Computed values

When SiGe (F-43m) with S on 1.56% of the Si sites (3.7×10²⁰ cm⁻³) (ordered alloy, periodic array of neutral dopants, at the undoped r2SCAN lattice, site symmetry -43m, no spin-orbit coupling) is calculated with HSE06 on r²SCAN geometries (remark: not checked against measurements; another form is close in energy, and other methods may prefer it; its carriers are neither clearly free nor bound), the calculated doped-supercell band gap (filled to empty bands, sampled k-points) is 0.173 eV.
We ran r²SCAN ΔSCF on r²SCAN+rVV10 geometries on a surface Hf atom (bonded to 5 O, and to F of the adsorbate; 0.9 Å below the adsorbate-free surface's top heavy atom) beside intact adsorbed NF3 on bare, unpassivated (001) surface of the monoclinic polymorph of HfO2 (surface coverage 0.95 nm⁻²) (remark: its lab check passed, but had no case like this; the surface is metastable, as it has a lower form; at best metastable, as a reacted form is lower; less sure for a transition metal in a compound) and found that its ΔE_B(Hf 4f7/2) relative to the substrate line is 0.12 eV, its initial-state contribution to the Hf 4f7/2 core-level shift relative to the substrate peak is -0.06 eV and its final-state contribution to the Hf 4f7/2 core-level shift relative to the substrate peak is 0.18 eV.
When one HF molecule on free-standing graphene with a trivacancy (chemisorbed in dissociated form) is calculated with r²SCAN+rVV10 (remark: bonds of the sheet break open; one such state, which may not be the lowest), the center-of-mass distance from the midplane of the sheet is 0.71 Å, the lateral COM distance from the defect centre is 0.33 Å, the Bader charge of the molecule's atoms together is -0.55 e, the distance between the closest pair of molecule H and sheet C atoms is 1.08 Å, the distance between the closest pair of molecule F and sheet C atoms is 1.35 Å and the F-H distance between the molecule's formerly bonded atoms is 2.074 Å.
We ran DFT-r2SCAN on an O atom (bonded to 2 In and 2 Zn; 2.59 Å from the defect) at an O vacancy with one H 2.2 Å away (charge -1; as H on metal; the missing O was bonded to 1 In and 3 Zn; the metals nearest to the vacant site are Zn at 1.6 Å, In at 1.9 Å, Zn at 2.1 Å, Zn at 2.2 Å and Zn at 3.2 Å) in amorphous In-Zn mixed oxide with a molar In-to-Zn ratio of 1:3 (remark: such values missed their lab check; a learned potential made the glass; the structure isn't a minimum in HSE06; it may ionize in a larger cell; metals trap two of the electrons, and in HSE06 such forms are almost never as stable as charge +1) and found that its C_Q(¹⁷O) is -2.63 MHz and its asymmetry parameter of the nuclear quadrupole interaction is 0.40.
We ran binary-encounter-Bethe (BEB) theory on G0W0 levels//ωB97X-D3(BJ) on gaseous CrMe2 (name: dimethylchromium) (remark: not checked against measurements) and found that its maximum total electron-impact ionization cross section is 11.8 Å² and its electron kinetic energy at the ionisation cross-section peak (E_peak) is 73 eV.
We ran DFT-HSE06 on Pt at the Pb position (Pt_Pb) in galena (lead sulfide) [#225] and found that its nearest-neighbour Pt–S distance, charge state +2 is 2.43 Å, its off-center displacement of Pt (charge state +2) is 0.01 Å, its nearest-neighbour Pt–S distance, charge state 0 is 2.39 Å, its off-center displacement of Pt (charge state 0) is 0.01 Å, its nearest-neighbour Pt–S distance, charge state -2 is 2.29 Å and its off-center displacement of Pt (charge state -2) is 1.74 Å.
We ran DFT-HSE06 on oxygen interstitial close to the amorphous Al2O3/amorphous In3GaZn2O8 interface (depth 1.4 Å in a-Al2O3 from interface 2, q = +2: 1 Al and 2 O neighbours, q = -2: 3 Al and 1 In neighbours) (remark: one site in one model; one charge is only metastable; the glass itself may hold the carrier; this method missed its lab check; includes rebonding) and found that its mass-weighted distortion ΔQ (+2/+1) is 9.6 amu^½ Å.
When Sc at the Hf position (Sc_Hf) in zircon-type hafnium silicate (total spin moment of 2 μB in the +1 charge state and 1 μB in the 0 charge state) is calculated with HISS (remark: the same atoms are lower as another defect), the total mass-weighted distortion ΔQ (+1/0) is 2.71 amu^½ Å and the max. atomic displacement, +1/0 is 0.17 Å.